Computed values

cubic SrTiO3 (Pm-3m) doped with Nb on 12.5% of the Ti sites (2.1×10²¹ cm⁻³) (periodically doped with neutral impurities, r2SCAN cell parameters from before doping) was studied in r²SCAN (remark: the same calculation in HSE06 missed its lab check; forms that distort the whole host were lower), where its SOC-induced change in the optical effective mass (undoped host, rigid-band approximation, same electron concentration) equals 0.0 %.